First-principles data

methylated a-SiO₂ representing SiOCH, with surface densities of 2.8 nm⁻² for Si-CH₃ and 1.4 nm⁻² for OH, reaction O-H* + AlEt3 → O-AlEt2* + C2H6 (AlEt3 = triethylaluminium), at a gas pressure of 10 Pa, in a 1.45 nm² simulation cell | transition-state theory on HSE06-D3(BJ)//r2SCAN+rVV10 (remark: r2SCAN+rVV10 missed its lab check on sticking probabilities; one patch of a glass that a learned potential made; the slab may have a lower form) | log₁₀ of the net reaction rate per surface site (s⁻¹) at 150 °C, side reactions ignored 4.4 | log₁₀ of the net reaction rate per surface site (s⁻¹) at 250 °C, side reactions ignored 4.3 | log₁₀ of the net reaction rate per surface site (s⁻¹) at 350 °C, side reactions ignored 4.2 | log₁₀ of the net reaction rate per surface site (s⁻¹) at 450 °C, side reactions ignored 3.7
amorphous Ta2O5 with 4.7 OH per nm², reaction C2H3O2* + H2O → AcOH + OH* at a full inhibitor layer of acetic acid (bound by AcOH + OH* → C2H3O2* + H2O; 3.9 per nm²), 1.27 nm² cell, gas at 10 Pa | transition-state theory on ωB97M-V//r2SCAN+rVV10 (remark: r2SCAN+rVV10 missed its lab check on layers' densities and losses; includes a rearrangement of the surface; one patch of a glass that a learned potential made; the loss may only thin the layer; the reference surface relaxed to a lower form; the slab has a lower form) | log₁₀ of the net reaction rate per surface site (s⁻¹) at 150 °C, side reactions ignored -2.3 | log₁₀ of the net reaction rate per surface site (s⁻¹) at 250 °C, side reactions ignored -0.9 | log₁₀ of the net reaction rate per surface site (s⁻¹) at 350 °C, side reactions ignored 0.0 | log₁₀ of the net reaction rate per surface site (s⁻¹) at 450 °C, side reactions ignored 0.7